formula	symmetry	case	functional	remark	result
Mo1 Si2	I4/mmm	point defect Zn$_{Mo}$	DFT-PBEsol	not checked against measurements	formation energy relative to that of Zn's most stable site (extreme Mo-rich limit, where a native defect costs no energy) 6.59 eV; formation energy relative to that of Zn's most stable site (extreme Si-rich limit, where a native defect costs no energy) 0.00 eV; formation energy relative to that of Zn's most stable site (chemical potentials midway between their two extremes) 2.27 eV
Al1 Ni1	Pm$\bar{3}$m	point defect Zn$_{Al}$	DFT-r2SCAN	not checked against measurements	formation energy relative to that of Zn's most stable site (extreme Ni-rich limit, where a native defect costs no energy) 0.00 eV; formation energy relative to that of Zn's most stable site (extreme Al-rich limit, where a native defect costs no energy) 0.25 eV; formation energy relative to that of Zn's most stable site (chemical potentials midway between their two extremes) 0.00 eV